## Co(tmeda)(C2H4)Cl adsorbed on Al/Co-terminated CoAl(110), tmeda: tetramethylethylenediamine
rev-vdW-DF2 results
remark: a pose with a barely broken bond is lower; some starts fell apart, so it may be short-lived
shortest Co–Al bond length between adsorbate and surface: 2.38 angstrom
shortest Co_ads–Co_surf distance: 2.66 angstrom
shortest C–Co bond length between adsorbate and surface: 2.04 angstrom
shortest C–Al bond length between adsorbate and surface: 2.23 angstrom
shortest H–Co bond length between adsorbate and surface: 1.78 angstrom
shortest N–Al bond length between adsorbate and surface: 2.34 angstrom